DFT results

With r2SCAN, we obtain for a (001)-oriented Pt2Cu surface (Cmcm) (9.7 Å film) a mean distance to the closest neighbouring atom of 2.659 Å, a vertical distance between the film's topmost and bottommost nuclei of 7.683 Å and a closest atom–atom distance of 2.629 Å. With PBEsol, we obtain for HfTiCu (P4/mmm) a bulk modulus K of 132 GPa. Calculations on Ir3S8 (R-3) with r²SCAN+SOC yield an electronic density of states near the Fermi level (within about 0.4 eV) of 0.227 states/eV per atom. With optPBE-vdW, we obtain for neutral antisite Si on the Sn sublattice (site 2 of 3) in Sn3Ge2Si3 (P3m1) (32-atom cell, from the pure elements) (remark: doubtful: it includes the strain energy of another functional's geometry) a formation enthalpy of -0.31 eV. With LDA, we obtain for Ge incorporated on the P sublattice (site 2 of 4) in a sheet of SiP2 (1 in 32) an electron affinity (EA) of 5.31 eV. Calculations on CaZnO2 (P3121) with MACE-MPA-0 (machine-learned potential) (remark: without LO-TO splitting) yield a maximum zone-center phonon frequency (no LO-TO splitting) of 558 1/cm. Calculations on Zr incorporated on the Al sublattice in chalcopyrite CuAlS2 (I-42d) (1 in 10) with PBEsol yield a total magnetization of the cell of 1 μB and a largest atomic spin magnetic moment of 0.477 μB. With HSE03, we obtain for Ca4ZnCdSi2 (P4/mmm) a calculated energy gap of 0.00 eV.